PBE0-D3(BJ) predicts that the gas-phase reaction ZrBr4 + NH3 → ZrBr3(NH2) + HBr (remark: not checked against measurements) has a molar reaction entropy Δ_rS_m at 298 K and 1 bar of 31 J/(mol K).
ωB97X-D3(BJ) gives the gas-phase protolysis Ni(tmeda)Cl2 + H2O2 → Ni(tmeda)(OOH)Cl + HCl (tmeda: tetramethylethylenediamine) a reaction entropy change ΔS at 298 K and a pressure of 1 bar of -17.0 J/(mol K) and a ZPE correction to ΔH_rxn of -11.1 kJ mol⁻¹.
ωB97X-D3(BJ) gives the vapor-phase oxidative addition (OA) step Ru(CO)3 + H2S → RuH(SH)(CO)3 a reaction entropy change ΔS at 298 K and a pressure of 1 bar of -156.3 J/(mol K) and a ZPE correction to ΔH_rxn of 10.8 kJ mol⁻¹.
ωB97X-D3(BJ) gives the protonolysis reaction ZrF4 + (CH3)3CNH2 → Zr((CH3)3CNH)F3 + HF in the gas phase a reaction entropy change ΔS at 298 K and a pressure of 1 bar of -14.8 J/(mol K) and a ZPE correction to ΔH_rxn of -9.6 kJ mol⁻¹.
ωB97X-D3(BJ) gives the gas-phase reaction Al(CH3CH(CH3)O)(CH3)2 + Si(OH)2(OSiH3)2 → Al(OSi(OH)(OSiH3)2)(CH3CH(CH3)O)(CH3) + CH4 (second reactant: a molecular model of a geminal silanol; surface modeled: silica) (remark: the new group bends back onto the metal, which a surface may not allow) a reaction entropy change ΔS at 298 K and a pressure of 1 bar of -94.8 J/(mol K) and a ZPE correction to ΔH_rxn of 4.9 kJ mol⁻¹.
ωB97X-D3(BJ) gives the gas-phase abstraction Ti(CH3CH(CH3)O)4 + CH3 → Ti(CH3CH(CH2)O)(CH3CH(CH3)O)3 + CH4 a reaction entropy change ΔS at 298 K and a pressure of 1 bar of -0.4 J/(mol K) and a ZPE correction to ΔH_rxn of 0.8 kJ mol⁻¹.
ωB97X-D3(BJ) gives Al(CH3CH(CH3)O)(CH3)2(g) + PH3(g) → Al(CH3CH(CH3)O)(CH3)(PH2)(g) + CH4(g) a reaction entropy change ΔS at 298 K and a pressure of 1 bar of -21.5 J/(mol K) and a ZPE correction to ΔH_rxn of 7.1 kJ mol⁻¹.
ωB97X-D3(BJ) gives the gas-phase reaction InCl3 + CH3SH → In(CH3S)Cl2 + HCl a reaction entropy change ΔS at 298 K and a pressure of 1 bar of -7.1 J/(mol K) and a ZPE correction to ΔH_rxn of -3.7 kJ mol⁻¹.